{"compound": "L12 ScAl3", "space_group": "Pm-3m, No. 221", "system": "Mn_Sc defect", "method": "RPBE", "remark": "not checked against measurements", "isotropic elastic dipole (positive for lattice expansion) [eV]": -3.9}
{"compound": "diamond cubic Si", "space_group": "Fd-3m", "system": "interstitial Hf, in the lowest form on its migration path", "method": "HSE", "remark": "the same calculation in r2SCAN missed its lab check", "diagonal component of the isotropic elastic dipole tensor, P_11 = P_22 = P_33 (charge state +1, E_F at VBM, positive for lattice expansion) [eV]": 8.5}
{"compound": "cubic TiC", "system": "Ga_Ti defect", "method": "RPBE", "remark": "not checked against measurements", "isotropic elastic dipole (positive for lattice expansion) [eV]": 2.6}
{"compound": "Mo", "system": "Sn_Mo defect", "method": "RPBE", "remark": "the same calculation in PBEsol missed its lab check", "isotropic elastic dipole (positive for lattice expansion) [eV]": 6.7}